crystal, symmetry, method, lowest optical-branch frequency at the BZ center (negative for an imaginary mode) [cm^-1]
CuInO₆Si₂, "R3, No. 146", MACE-MPA-0 (machine-learned potential), 99.77